Computed values

| Compound | Symmetry | Method | Remark | Result |
|---|---|---|---|---|
| CsLaS2 | #166 | DFT-PBEsol | - | second-order elastic constant C44 20.98 GPa; Poisson's ratio from the Hill-averaged bulk and shear moduli 0.272; polycrystalline longitudinal sound velocity 3.956 km/s; vt (polycrystal) 2.215 km/s; Debye temperature ΘD from the average sound velocity 232.4 K |
| ordered GeS1.5Se0.5 | #166 | DFT (LDA) | doubtful: differences from other cells or methods may come from unequal k-meshes, smearings or other settings | second-order elastic constant C44 24.80 GPa |
| MgZn2Cd3O6 | #156 | MACE-MPA-0 (machine-learned potential) | - | second-order elastic constant C44 21.32 GPa; ω_max(Γ) of the simulation cell 552.6 cm^-1; mixing energy relative to MgZn5O6 and MgCd5O6 in the P3m1 structure 27.94 meV atom⁻¹ |
| Ag2Cu2Al | R3m | MACE-MPA-0 (machine-learned potential) | - | second-order elastic constant C44 28.54 GPa; Poisson's ratio from the Hill-averaged bulk and shear moduli 0.352; polycrystalline longitudinal sound velocity 4.133 km/s; vt (polycrystal) 1.973 km/s; Debye temperature ΘD from the average sound velocity 266.6 K |
| In5P3AsSb | #160 | PET-MAD-S 1.6 (machine-learned potential) | - | second-order elastic constant C44 23.30 GPa |
| Co6MoSi6 | P6/mmm | PET-OMat-S (machine-learned potential) | - | second-order elastic constant C44 133.1 GPa |
| InAlO3 | #161 | SevenNet-l3i5 (machine-learned potential) | - | second-order elastic constant C44 83.15 GPa |
| CoPdNi | #156 | PET-OMat-S (machine-learned potential) | - | second-order elastic constant C44 69.62 GPa |
| Si6Ge5Sn | #156 | GFN1-xTB (tight binding) | - | second-order elastic constant C44 31.65 GPa; Poisson's ratio from the Hill-averaged bulk and shear moduli 0.287; Vickers hardness HV from an empirical formula 5.524 GPa |
| ilmenite-type LiNbO3 | R-3 | DFT-PBE | - | second-order elastic constant C44 16.32 GPa |
| NbVC | #156 | SevenNet-l3i5 (machine-learned potential) | - | second-order elastic constant C44 68.61 GPa |
| InAlGa2O6 | R3 | DFT-r2SCAN | - | second-order elastic constant C44 83.55 GPa; ω_max(Γ) of the simulation cell 689.5 cm^-1; mixing energy relative to InAl3O6 and InGa3O6 in the R3 structure 1.772 meV atom⁻¹; Poisson's ratio from the Hill-averaged bulk and shear moduli 0.307; polycrystalline longitudinal sound velocity 7.463 km/s; vt (polycrystal) 3.941 km/s |
| ScZnInO4 | #160 | MACE-MPA-0 (machine-learned potential) | - | second-order elastic constant C44 48.34 GPa; Poisson's ratio from the Hill-averaged bulk and shear moduli 0.335; polycrystalline longitudinal sound velocity 6.202 km/s; vt (polycrystal) 3.092 km/s; Debye temperature ΘD from the average sound velocity 438.2 K |
| Pb3SnTe3S | #123 | MACE-MPA-0 (machine-learned potential) | - | second-order elastic constant C44 12.11 GPa; ω_max(Γ) of the simulation cell 202.6 cm^-1; Poisson's ratio from the Hill-averaged bulk and shear moduli 0.278; polycrystalline longitudinal sound velocity 3.027 km/s; vt (polycrystal) 1.679 km/s; Debye temperature ΘD from the average sound velocity 173.4 K |
| Ga3Al2P3As2 | #160 | PET-OMat-S (machine-learned potential) | - | second-order elastic constant C44 39.29 GPa; Poisson's ratio from the Hill-averaged bulk and shear moduli 0.242; Vickers hardness HV from an empirical formula 6.685 GPa; polycrystalline longitudinal sound velocity 5.830 km/s; vt (polycrystal) 3.401 km/s; Debye temperature ΘD from the average sound velocity 401.1 K |
| MnBiSbTe4 | R3m | PET-OMat-S+D3(BJ) (machine-learned potential) | - | second-order elastic constant C44 22.51 GPa; Poisson's ratio from the Hill-averaged bulk and shear moduli 0.286 |
| Ga3AlIn2N6 | P31m | PET-MAD-S 1.6 (machine-learned potential) | - | second-order elastic constant C44 78.62 GPa; Poisson's ratio from the Hill-averaged bulk and shear moduli 0.278; Vickers hardness HV from an empirical formula 13.63 GPa; polycrystalline longitudinal sound velocity 6.942 km/s; vt (polycrystal) 3.850 km/s; Debye temperature ΘD from the average sound velocity 550.3 K |
| Ru2PtNi | #99 | MACE-MPA-0 (machine-learned potential) | - | second-order elastic constant C44 148.4 GPa; Poisson's ratio from the Hill-averaged bulk and shear moduli 0.267; polycrystalline longitudinal sound velocity 5.366 km/s; vt (polycrystal) 3.026 km/s; Debye temperature ΘD from the average sound velocity 418.8 K |
| Nb4CN2 | #119 | PET-OMat-S (machine-learned potential) | - | second-order elastic constant C44 99.10 GPa |
| YSc3InN5 | #107 | PET-OMat-S+D3(BJ) (machine-learned potential) | - | second-order elastic constant C44 127.3 GPa |
| Cd5S3SeTe | #160 | PET-OMat-S (machine-learned potential) | - | second-order elastic constant C44 14.18 GPa |
| Ni2Cu5 | #166 | PET-OMat-S (machine-learned potential) | - | second-order elastic constant C44 51.35 GPa |
| CdMnSe2 | #160 | MACE-MPA-0+D3(BJ) (machine-learned potential) | - | second-order elastic constant C44 8.36 GPa |
| ordered Hf0.5Zr0.5N | #187 | PET-OMat-S (machine-learned potential) | - | second-order elastic constant C44 113.5 GPa; Poisson's ratio from the Hill-averaged bulk and shear moduli 0.253; polycrystalline longitudinal sound velocity 6.406 km/s; vt (polycrystal) 3.686 km/s; Debye temperature ΘD from the average sound velocity 533.2 K |
| Mg3CdZn4O8 | #156 | MACE-MPA-0+D3(BJ) (machine-learned potential) | - | second-order elastic constant C44 33.25 GPa; ω_max(Γ) of the simulation cell 560.8 cm^-1; mixing energy relative to CdZnO2 and MgZnO2 in the P3m1 structure 1.157 meV atom⁻¹; Poisson's ratio from the Hill-averaged bulk and shear moduli 0.369; polycrystalline longitudinal sound velocity 6.019 km/s; vt (polycrystal) 2.746 km/s |
| Zr2PtZn | #99 | SevenNet-l3i5 (machine-learned potential) | - | second-order elastic constant C44 43.18 GPa |
| MnFeNi | P3m1 | MACE-MPA-0 (machine-learned potential) | - | second-order elastic constant C44 70.95 GPa; Poisson's ratio from the Hill-averaged bulk and shear moduli 0.259; polycrystalline longitudinal sound velocity 5.196 km/s; vt (polycrystal) 2.965 km/s; Debye temperature ΘD from the average sound velocity 439.4 K |
| SnSi3C2Ge2 | #160 | PET-OMat-S (machine-learned potential) | - | second-order elastic constant C44 29.43 GPa; Poisson's ratio from the Hill-averaged bulk and shear moduli 0.300; Vickers hardness HV from an empirical formula 6.457 GPa |
| TiMo3N4 | P-6m2 | PET-OMAD-S (machine-learned potential) | - | second-order elastic constant C44 213.8 GPa; Poisson's ratio from the Hill-averaged bulk and shear moduli 0.235 |
| TiMo2WFe8 | #156 | EAM (force field) | - | second-order elastic constant C44 77.32 GPa; ω_max(Γ) of the simulation cell 426.3 cm^-1; mixing energy relative to TiMo3Fe8 and TiW3Fe8 in the P3m1 structure 12.72 meV atom⁻¹ |
| Si2CSn | #122 | MACE-MPA-0 (machine-learned potential) | - | second-order elastic constant C44 28.05 GPa; ω_max(Γ) of the simulation cell 471.9 cm^-1; Poisson's ratio from the Hill-averaged bulk and shear moduli 0.405; polycrystalline longitudinal sound velocity 4.946 km/s; vt (polycrystal) 1.977 km/s; Debye temperature ΘD from the average sound velocity 259.0 K |
| InGaSeTe | #156 | PBE+D3(BJ) | - | second-order elastic constant C44 11.51 GPa; Poisson's ratio from the Hill-averaged bulk and shear moduli 0.255 |